Computed values

ScFeB4 (Pbam), r2SCAN structure, axes c < a < b
functional: HSE06 + Boltzmann transport with a constant relaxation time
remark: the same calculation in r2SCAN missed its lab check on Hall coefficients for a constant mean free path; a component's sign depends on the scattering that is assumed
low-field ordinary Hall constant at 295 K for a field applied along the a direction (positive if hole-like): -21.7 ×10⁻¹⁰ m³/C
low-field ordinary Hall constant at 295 K for a field applied along the b direction (positive if hole-like): -18.7 ×10⁻¹⁰ m³/C
295 K low-field ordinary Hall coefficient (B along c, electrons negative, holes positive): -104 ×10⁻¹⁰ m³/C
295 K ordinary Hall coeff. (low field, avg. over directions, − for electrons, + for holes): -48.2 ×10⁻¹⁰ m³/C

Zr$_{2}$Be$_{17}$ (R-3m), after r2SCAN structural relaxation
functional: LAK + Boltzmann transport with a constant relaxation time
remark: the same calculation in r2SCAN missed its lab check on Hall coefficients for a constant mean free path
low-field ordinary Hall constant at 295 K for a field applied along the a direction (positive if hole-like): 2.30 ×10⁻¹⁰ m³/C
295 K low-field ordinary Hall coefficient (B along c, electrons negative, holes positive): 1.29 ×10⁻¹⁰ m³/C
295 K ordinary Hall coeff. (low field, avg. over directions, − for electrons, + for holes): 1.97 ×10⁻¹⁰ m³/C

D022 niobium trialuminide (I4/mmm), after r2SCAN structural relaxation
functional: HSE06 + Boltzmann transport with a constant mean free path
remark: the same calculation in r2SCAN missed its lab check; the mean Hall coefficient's sign depends on the scattering that is assumed
low-field ordinary Hall constant at 295 K for a field applied along the a direction (positive if hole-like): -22.3 ×10⁻¹⁰ m³/C
295 K low-field ordinary Hall coefficient (B along c, electrons negative, holes positive): 97.9 ×10⁻¹⁰ m³/C
295 K ordinary Hall coeff. (low field, avg. over directions, − for electrons, + for holes): 17.8 ×10⁻¹⁰ m³/C

NiAs-type CuSn
functional: r2SCAN + Boltzmann transport with electron-phonon scattering
remark: this method missed its lab check on Hall coefficients for a constant mean free path
low-field ordinary Hall constant at 295 K for a field applied along the a direction (positive if hole-like): -0.251 ×10⁻¹⁰ m³/C
295 K low-field ordinary Hall coefficient (B along c, electrons negative, holes positive): -0.794 ×10⁻¹⁰ m³/C
295 K ordinary Hall coeff. (low field, avg. over directions, − for electrons, + for holes): -0.432 ×10⁻¹⁰ m³/C
phonon-limited μ$_{H}$ at 295 K (from directional averages): 7.4 cm²/(V s)

CsC8 (P6/mmm), r2SCAN structure
functional: r2SCAN + Boltzmann transport with a constant mean free path
remark: this method missed its lab check; so anisotropic that a polycrystal's value can lie far from the mean
low-field ordinary Hall constant at 295 K for a field applied along the a direction (positive if hole-like): -8.21 ×10⁻¹⁰ m³/C
295 K low-field ordinary Hall coefficient (B along c, electrons negative, holes positive): 1.12 ×10⁻¹⁰ m³/C
295 K ordinary Hall coeff. (low field, avg. over directions, − for electrons, + for holes): -5.10 ×10⁻¹⁰ m³/C

B2 ScCd (Pm-3m), after r2SCAN structural relaxation
functional: PBEsol + Boltzmann transport with a constant relaxation time
remark: the same calculation in r2SCAN missed its lab check on Hall coefficients for a constant mean free path
ordinary low-field Hall coefficient R$_{H}$ at 295 K (negative for electrons): 1.50 ×10⁻¹⁰ m³/C

alpha-zirconium monosilicide (Pnma), structure optimized with r2SCAN, axes chosen so that a > c > b
functional: PBEsol + Boltzmann transport with a constant mean free path
remark: the same calculation in r2SCAN missed its lab check; a component's sign depends on the scattering that is assumed
low-field ordinary Hall constant at 295 K for a field applied along the a direction (positive if hole-like): -6.79 ×10⁻¹⁰ m³/C
low-field ordinary Hall constant at 295 K for a field applied along the b direction (positive if hole-like): -18.5 ×10⁻¹⁰ m³/C
295 K low-field ordinary Hall coefficient (B along c, electrons negative, holes positive): -1.16 ×10⁻¹⁰ m³/C
295 K ordinary Hall coeff. (low field, avg. over directions, − for electrons, + for holes): -8.82 ×10⁻¹⁰ m³/C

beta-brass (CuZn) (Pm-3m), after r2SCAN structural relaxation
functional: PBEsol + Boltzmann transport with a constant relaxation time
remark: the same calculation in r2SCAN missed its lab check on Hall coefficients for a constant mean free path
ordinary low-field Hall coefficient R$_{H}$ at 295 K (negative for electrons): 0.112 ×10⁻¹⁰ m³/C